a-InGaZnO4 model prepared by cooling at 270 K/ps, 11 O atoms (those within 4 Å of the defect) at an O vacancy (charge 0; the missing O was bonded to 2 In, 1 Ga and 1 Zn; nearest metals Ga at 1.6 Å, In at 1.9 Å, Zn at 2.0 Å, In at 2.3 Å and In at 3.6 Å)
functional: r2SCAN meta-GGA
remark: not checked against measurements; a learned potential made the glass
mean initial-state O 1s binding-energy shift (relative to the same atoms without the defect): 0.09 eV